DFT results

We ran r²SCAN on monoclinic Ru$_{4}$NiAl$_{5}$ in C2/m and found that its frequency of the lowest Γ-point optical mode (negative values denote imaginary frequencies) is 147.0 cm-1. We ran rVV10 on orthorhombic RbPaF$_{6}$ in Cmme and found that its frequency of the lowest Γ-point optical mode (negative values denote imaginary frequencies) is -90.24 cm-1. We ran HSE06 on tetragonal tungsten digermanide (WGe$_{2}$) in I4/mmm and found that its V/N is 15 Å3/atom. When HfCoSi in Pnma (+5.4% shear strain between [001] and [100]) is calculated with optB88-vdW, the DOS within ~0.4 eV of E$_{F}$ is 0.685 states/eV per atom. We ran WC on tetragonal UAsTe in P4/nmm and found that its DOS within ~0.2 eV of E$_{F}$ is 2.536 states/eV per atom, its near-E$_{F}$ spin polarization is 87.84 % and its largest local magnetic moment (spin contribution) is 2.056 Bohr magnetons. Experimentally, UAsTe (UGeTe type, I4/mmm) has an ordered moment of 1.6 μB (for U). When Mg2Hg2ZnTe5 in I-4m2 (-1% biaxial strain in the (001) plane) is calculated with OFR2, the CBM effective mass is 0.09 m_0. When ZrRhGa in P-6m2 is calculated with PBEsol, the bulk modulus is 161 GPa. We ran PBEsol on Am2O2BrCl in P4mm (+1% biaxial strain in the (100) plane) and found that its V/N is 18 Å3/atom. When orthorhombic Zr$_{3}$Rh$_{3}$Al$_{2}$Ga in Amm2 is calculated with PBEsol, the density is 7.792 g/cm3, the average distance from each atom to its closest neighbor is 2.638 Å, the cell length a is 3.362 Å, the lattice parameter b is 12.39 Å, the cell parameter along the c axis is 7.223 Å and the mean bond length between the Rh site and its 9 nearest neighbours is 2.708 Å. When Zr2FeIr2CoGa2 in P-4m2 is calculated with r²SCAN (remark: doubtful), the ΔE$_{f}$ is -0.6 eV/atom. When Co2PtPd in P4/mmm (-0.5% uniaxial strain along [001]) is calculated with PBEsol, the cell length a is 2.649 Å, the cell parameter along the c axis is 14.56 Å, the density is 13.63 g/cm3, the average distance from each atom to its closest neighbor is 2.608 Å, the minimum first-shell coordination distance d$_{min}$ of Co is 2.604 Å and the distance from Co to its farthest first-shell neighbor is 2.649 Å. We ran r²SCAN on tetragonal Cd$_{3}$WN$_{4}$ in I$\bar{4}$2m and found that its CBM effective mass is 0.70 m_0.